Calculations on a Nb_Al center in α-Al2O3 (R-3c, No. 167) (charge +1, spin 1/2, about C1 symmetry, nucleus: Nb with 6 O at 1.90 to 2.09 Å, part of the defect and with the most spin) with DD-PBE0 on HSE06 geometries (remark: not checked against measurements) yield a nuclear quadrupole coupling constant for niobium-93 of -93.6 MHz.
With PBEsol on HSE06 geometries, we obtain for Nb on Hf's site next to Y on Hf's site in monoclinic HfO2 (P21/c) (charge +1, spin 1/2, about C1 symmetry, nucleus: Nb with 7 O at 1.88 to 2.24 Å, part of the defect, 3.71 Å from the atom with the most spin) (remark: not checked against measurements; the sign means little, as η is near 1) a nuclear quadrupole coupling constant for niobium-93 of -66.0 MHz.
With r2SCAN on HSE06 geometries, we obtain for a Nb_C center in diamond (C) (charge -1, spin 1, about Td symmetry, nucleus: Nb with 12 C at 1.90 to 2.59 Å, part of the defect and with the most spin) (remark: not checked against measurements) a nuclear quadrupole coupling constant for niobium-93 of 0.00 MHz.